First-principles data

DFT (r2SCAN) gives La2Ag4AlCdIn2 (P4mm) (remark: doubtful: the cell and its end members may not have kept one structure) a mixing enthalpy with respect to P4/mmm LaAg₂AlIn and P4/mmm LaAg₂CdIn of 2.038 meV atom⁻¹.